formula & symmetry & theory & direct absorption edge (α = 1 μm⁻¹) [eV] & calculated E$_{onset}$ − E$_{g}$ [eV] & direct absorption edge (α = 10 μm⁻¹) [eV] & direct-transition absorption coefficient α(589 nm) [per μm] & η$_{max}$ of an ideal 0.5 μm thick solar cell (direct transitions only) [%] \\
\hline
K$_{2}$ZnBr$_{4}$ & P2$_{1}$ & r2SCAN+rVV10 shifted to the HSE06 gap & 5.10 & 0.07 & 5.79 & 0.00 & 0.0 \\
Li$_{2}$BeSiSe$_{4}$ & I$\bar{4}$ & r2SCAN shifted to the HSE06 gap & 4.13 & 0.55 & 4.27 & 0.00 & 0.0 \\
CdCrF$_{6}$ & R$\bar{3}$ & r2SCAN+U shifted to the HSE06 gap & 3.25 & 0.11 & 5.10 & 0.00 & 1.5 \\
SrPb$_{2}$NpO$_{6}$ & R3 & r2SCAN shifted to the HSE06 gap & 3.87 & 0.44 & 4.05 & 0.00 & 0.6 \\
RbH$_{2}$I$_{3}$O$_{9}$ & P1 & r2SCAN shifted to the HSE06 gap & 4.85 & 0.01 & 4.93 & 0.00 & 0.0 \\
Ca$_{2}$NiMnO$_{6}$ & P312 & r2SCAN+U shifted to the HSE06 gap & 3.29 & 0.18 & 3.50 & 0.00 & 2.2 \\
C$_{6}$H$_{3}$KN$_{2}$O$_{4}$ & Cc & r2SCAN+rVV10 shifted to the HSE06 gap & 4.05 & 0.18 & 5.16 & 0.00 & 0.0 \\
BaBiO$_{3}$ & R3 & r2SCAN shifted to the HSE06 gap & 2.85 & 0.09 & 2.85 & 0.00 & 4.9 \\
RbK3(NO3)4 & R32 & r2SCAN shifted to the HSE06 gap & 5.62 & 0.51 & 6.65 & 0.00 & 0.0 \\
KNaO & P4/nmm & r2SCAN shifted to the HSE06 gap & 3.95 & 0.12 & 4.59 & 0.00 & 0.0 \\
C$_{4}$H$_{6}$K$_{2}$MoO$_{11}$ & P2$_{1}$ & r2SCAN+U+rVV10 shifted to the HSE06 gap & 4.54 & 0.01 & 4.56 & 0.00 & 0.0 \\
La$_{2}$NIBr$_{2}$ & C2/m & r2SCAN+rVV10 shifted to the HSE06 gap & 2.96 & 0.26 & 4.10 & 0.00 & 4.6 \\
CsTlThCl6 & P-31c & r2SCAN+rVV10 shifted to the HSE06 gap & 4.98 & 0.06 & 5.78 & 0.00 & 0.0 \\
K$_{2}$AuTaS$_{4}$ & Fddd & r2SCAN+rVV10 shifted to the HSE06 gap & 3.20 & 0.12 & 3.71 & 0.00 & 2.7 \\
K4La3InO8 & R-3m & r2SCAN shifted to the HSE06 gap & 3.92 & 0.20 & 5.35 & 0.00 & 0.2 \\
Y(SeO$_{3}$)F & P$\bar{1}$ & r2SCAN shifted to the HSE06 gap & 5.77 & 0.07 & 6.22 & 0.00 & 0.0 \\